Simulation summary

[HSE06] AsGaIn≡As• defect near the interface of Al2O3 on As-ended In0.5Ga0.5As(001), 1.4 Å into the In0.5Ga0.5As from interface 2, the lower As-terminated (001) face of In0.5Ga0.5As against Al2O3, total charge 0, reaction: among the atoms of As-H + HCl, a step that breaks As-H, As-H and Ga-As and forms As-As and H-H (remark: one path at one site in one model; a more direct path may be much lower; not checked against measurements): activation energy of the forward reaction = 1.89 eV, reverse barrier = 0.83 eV
[r2SCAN+rVV10] hydroxylated monoclinic ZrO2(001) surface (7.5 bridging OH/nm²), Al atom (in C4H10AlO; bonded to O and C, and to 3 O of the surface) of the adsorbed product of the step O-H* + AlMe2(OiPr) → O-AlMe(OiPr)* + CH4, areal coverage of 0.93 per square nanometer (remark: the product may have lower forms): internuclear distance of the aluminum-oxygen bond = 1.86 angstrom, internuclear distance of the aluminum-carbon bond = 1.97 angstrom, min. Al-O bond length (to surface) = 1.83 angstrom, longest Al–O(surf) bond length = 2.10 angstrom, vertical offset Δz from the highest non-H atom of the pre-adsorption surface = 0.7 angstrom
[r2SCAN] added Pt atom in a-Ti47N33O20, relaxation started from the biggest holes in the network, averaged over sites (remark: this method missed its lab check; a learned potential made the glass; the glass settled further at some sites; a lower path may be missing; single hops understate the barrier to diffusion): smallest single-jump activation barrier = 2.09 eV, saddle-point energy of the lowest-barrier hop relative to bulk Pt = 2.55 eV
[binary-encounter-Bethe (BEB) theory on G0W0 levels//ωB97X-D3(BJ)] gaseous InF3(C2H4), name: (ethylene)trifluoroindium (remark: this method missed its lab check): maximum total electron ionization cross section σ_max = 12.4 Å²
[HSE06] quartz (silica) (P3_221), sulfur-tin pair (S_O–Sn_Si), ground-state structure at each charge state q (remark: the supercell may bias an open shell's anisotropy; not checked against measurements): defect level E(0/-1) − Ev, hydrostatic strain with ΔV/V₀ = -1.5% = 6.089 eV, defect level E(0/-1) − Ev, hydrostatic strain with ΔV/V₀ = +1.5% = 6.023 eV, Fermi level above EV at which the stable charge state changes between 0 and -1, with -2% biaxial strain in the (001) plane = 6.123 eV, (0/-1) charge transition level above the VBM at -1% strain under uniaxial stress along [100], most favorable defect orientation = 6.070 eV, (0/-1) charge transition level above the VBM at +1% strain under uniaxial stress along [100], most favorable defect orientation = 6.036 eV
[RPBE on rescaled r2SCAN geometries] tantalum disilicide (TaSi2) (P6_222), boron trapped by the tantalum vacancy, 4 Si around B, vacancy creation plus B insertion, α-boron and elemental Ta reservoirs (remark: not checked against measurements): heat of solution without zero-point correction = 4.00 eV
[RPBE//r2SCAN+rVV10] GaF3(01-12) at its fivefold site, reaction Ga* + PEt3(g) → Ga(PEt3)* at a top Ga atom (originally bonded to 5 F), 2.01 nm² cell (remark: not checked against measurements; a state may be metastable): reaction energy of ligand uptake = -0.89 eV
[r2SCAN+rVV10] a single Sn adatom at a close-packed step of Pt(100) (remark: the program warned about an electronic state): minimum Pt distance at the step's foot = 2.70 angstrom, Bader charge at the step's foot = 0.86 e, Hirshfeld spin moment, absolute value, at the step's foot = 0.00 Bohr magnetons